DFT results

With r2SCAN + transition-state theory with a kT/h prefactor, we obtain for a regular Si-O bond near the interface of SiO2 on Si0.75Ge0.25(001) strained to Si (0.6 Å into the Si0.75Ge0.25 from interface 1, total charge 0, reaction: Si-O + H2 → Si-H + H-O) (remark: one path at one site in one model; not checked against measurements) a log10 k$_r$ (s⁻¹, ZPE-corrected, T = 125 °C) of 7.1 and a log10 k$_r$ (s⁻¹, ZPE-corrected, T = 400 °C) of 9.7.
Calculations on near-interface oxygen vacancy in a-HfO$_2$/a-InGaZn$_4$O$_7$ (1.8 Å into the amorphous InGaZn4O7 from interface 1, total charge +1, reaction: H in the O vacancy → the vacancy + H on a nearby anion) with HISS + transition-state theory with a kT/h prefactor (remark: one path at one site in one model; more than one step, with one saddle converged; the products have a lower arrangement; not checked against measurements) yield a log10 k$_r$ (s⁻¹, ZPE-corrected, T = 125 °C) of 1.5 and a log10 k$_r$ (s⁻¹, ZPE-corrected, T = 400 °C) of 6.4.
With HISS + transition-state theory with a kT/h prefactor, we obtain for a regular O atom near the interface of amorphous SiO2 on amorphous InGaZnO4 (3.3 Å into the amorphous InGaZnO4 from interface 1, total charge +1, reaction: O-H → H on another O, sought towards the channel's middle) (remark: one path at one site in one model; may include a change elsewhere in the stack; the products have a lower arrangement; not checked against measurements) a log10 k$_r$ (s⁻¹, ZPE-corrected, T = 125 °C) of 7.5 and a log10 k$_r$ (s⁻¹, ZPE-corrected, T = 400 °C) of 10.0.
Calculations on a near-interface dangling-bond defect on a C atom bonded to three Si atoms, in SiO$_2$ on the polar (0001)/(000-1) surfaces of 4H-SiC (0.8 Å into the 4H-SiC from interface 2, the C face, (000-1), of 4H-SiC against SiO2, total charge +1, reaction: among the atoms of C-H + H in a bond of the channel, a step that breaks C-H and Si-H and forms C-H and C-Si) with HSE06 + transition-state theory with a kT/h prefactor (remark: one path at one site in one model; a more direct path may be much lower; the products have a lower arrangement; this method missed its lab check) yield a log10 k$_r$ (s⁻¹, ZPE-corrected, T = 125 °C) of 3.2 and a log10 k$_r$ (s⁻¹, ZPE-corrected, T = 400 °C) of 7.4.
Calculations on a dangling bond on a Ga atom back-bonded to two As and one O, near the interface between Al$_2$O$_3$ and GaAs(001) terminated by Ga (0.8 Å into the GaAs from interface 1, the upper cation-terminated (001) face of GaAs against Al2O3, total charge 0, reaction: Ga• + H2O → Ga-OH + H) with RPBE + transition-state theory with a kT/h prefactor (remark: one path at one site in one model; the released atom ends up bonded, not free; an end point may not be fully relaxed; the products have a lower arrangement; not checked against measurements) yield a log10 k$_r$ (s⁻¹, ZPE-corrected, T = 125 °C) of 8.8 and a log10 k$_r$ (s⁻¹, ZPE-corrected, T = 400 °C) of 10.7.
With r2SCAN+rVV10 + transition-state theory with a kT/h prefactor, we obtain for near-interface oxygen vacancy in a-Al$_2$O$_3$/a-In$_3$GaZn$_2$O$_8$ (2.6 Å into the amorphous In3GaZn2O8 from interface 1, total charge 0, reaction: the O vacancy + H2 → 2 H on its cations) (remark: one path at one site in one model; not checked against measurements) a log10 k$_r$ (s⁻¹, ZPE-corrected, T = 125 °C) of 2.2 and a log10 k$_r$ (s⁻¹, ZPE-corrected, T = 400 °C) of 6.8.
With HSE06 + transition-state theory with a kT/h prefactor, we obtain for a Si dangling bond (backed by three Si, a centre of the Pb family) near the interface of Si(110) surface covered with SiO$_2$ (0.9 Å into the Si from interface 1, total charge 0, reaction: Si• + HCl → Si-Cl + H) (remark: one path at one site in one model; the released atom ends up bonded, not free; not checked against measurements) a log10 k$_r$ (s⁻¹, ZPE-corrected, T = 125 °C) of -0.8 and a log10 k$_r$ (s⁻¹, ZPE-corrected, T = 400 °C) of 5.0.
Calculations on near-interface oxygen vacancy in a-Al$_2$O$_3$/a-InGaZn$_4$O$_7$ (0.2 Å into the amorphous InGaZn4O7 from interface 2, total charge +1, reaction: H in the O vacancy → the vacancy + H on a nearby anion) with HSE06 + transition-state theory with a kT/h prefactor (remark: one path at one site in one model; may include a change elsewhere in the stack; the end differs between HSE06 and r2SCAN; not checked against measurements) yield a log10 k$_r$ (s⁻¹, ZPE-corrected, T = 125 °C) of -8.3 and a log10 k$_r$ (s⁻¹, ZPE-corrected, T = 400 °C) of 0.6.
With r2SCAN + transition-state theory with a kT/h prefactor, we obtain for a dangling bond of Si3≡Si• type near the Si(001)/HfO$_2$ interface (0.7 Å into the Si from interface 2, the lower (001) face of Si against HfO2, total charge +1, reaction: Si-H → bare Si + H in a nearby bond) (remark: one path at one site in one model; the atom ends bonded to another, not bare; the products have a lower arrangement; a carrier stays in the bands, so the reacting atoms have another charge; the same calculation in HSE06 missed its lab check) a log10 k$_r$ (s⁻¹, ZPE-corrected, T = 125 °C) of 6.9 and a log10 k$_r$ (s⁻¹, ZPE-corrected, T = 400 °C) of 9.6.
With r2SCAN+rVV10 + transition-state theory with a kT/h prefactor, we obtain for an N dangling bond (backed by two Si) near the interface of Si4O5N2 on Si(001) (4.6 Å into the amorphous Si4O5N2 from interface 2, total charge 0, reaction: N• + H2 → N-H + H) (remark: one path at one site in one model; not checked against measurements) a log10 k$_r$ (s⁻¹, ZPE-corrected, T = 125 °C) of 5.8 and a log10 k$_r$ (s⁻¹, ZPE-corrected, T = 400 °C) of 8.9.
Calculations on a dangling bond on an N atom bonded to two Si, near Si$_3$N$_4$/polar-Al$_{0.25}$Ga$_{0.75}$N interfaces (4.8 Å into the amorphous Si3N4 from interface 2, the N face, (000-1), of Al0.25Ga0.75N against Si3N4, total charge 0, reaction: N• + H2 → N-H + H) with LC-ωPBE + transition-state theory with a kT/h prefactor (remark: one path at one site in one model; not checked against measurements) yield a log10 k$_r$ (s⁻¹, ZPE-corrected, T = 125 °C) of 4.7 and a log10 k$_r$ (s⁻¹, ZPE-corrected, T = 400 °C) of 8.3.
With r2SCAN+rVV10 + transition-state theory with a kT/h prefactor, we obtain for threefold-coordinated Si atom bonded to two N and one O, close to the Si$_2$N$_2$O/Si(001) interface (3.4 Å into the amorphous Si2N2O from interface 2, total charge 0, reaction: Si• + H2O → Si-OH + H) (remark: one path at one site in one model; the bonds that change differ from those named; the released atom ends up bonded, not free; not checked against measurements) a log10 k$_r$ (s⁻¹, ZPE-corrected, T = 125 °C) of -8.2 and a log10 k$_r$ (s⁻¹, ZPE-corrected, T = 400 °C) of 0.7.
With r2SCAN+rVV10 + transition-state theory with a kT/h prefactor, we obtain for an O vacancy near the interface of Hf$_{0.5}$Zr$_{0.5}$O$_2$/SiO$_2$ on Si(001) (0.1 Å into the amorphous Hf0.5Zr0.5O2 from interface 2, the first interface of SiO2 with Hf0.5Zr0.5O2, total charge 0, reaction: the O vacancy + H2 → 2 H on its cations) (remark: one path at one site in one model; not checked against measurements) a log10 k$_r$ (s⁻¹, ZPE-corrected, T = 125 °C) of -9.0 and a log10 k$_r$ (s⁻¹, ZPE-corrected, T = 400 °C) of 0.2.
Calculations on a twofold-coordinated N with a dangling bond (bonded to two Si) near the Si$_3$N$_4$/Si(001) interface (3.1 Å into the amorphous Si3N4 from interface 1, total charge 0, reaction: N• + H2 → N-H + H) with LC-ωPBE + transition-state theory with a kT/h prefactor (remark: one path at one site in one model; the products have a lower arrangement; not checked against measurements) yield a log10 k$_r$ (s⁻¹, ZPE-corrected, T = 125 °C) of 4.0 and a log10 k$_r$ (s⁻¹, ZPE-corrected, T = 400 °C) of 7.8.
Calculations on an N vacancy near the interface of Si3N4 on the polar faces of GaN (1.4 Å into the amorphous Si3N4 from interface 2, the N face, (000-1), of GaN against Si3N4, total charge +1, reaction: the N vacancy + H2 → 2 H on its cations) with HSE06 + transition-state theory with a kT/h prefactor (remark: one path at one site in one model; the bonds that change differ from those named; not checked against measurements) yield a log10 k$_r$ (s⁻¹, ZPE-corrected, T = 125 °C) of -0.8 and a log10 k$_r$ (s⁻¹, ZPE-corrected, T = 400 °C) of 5.1.
Calculations on near-interface oxygen vacancy in a-HfO$_2$/a-In$_3$GaZn$_2$O$_8$ (6.3 Å into the amorphous In3GaZn2O8 from interface 2, total charge +1, reaction: H in the O vacancy → the vacancy + H on a nearby anion) with r2SCAN + transition-state theory with a kT/h prefactor (remark: one path at one site in one model; the products have a lower arrangement; not checked against measurements) yield a log10 k$_r$ (s⁻¹, ZPE-corrected, T = 125 °C) of 0.0 and a log10 k$_r$ (s⁻¹, ZPE-corrected, T = 400 °C) of 5.5.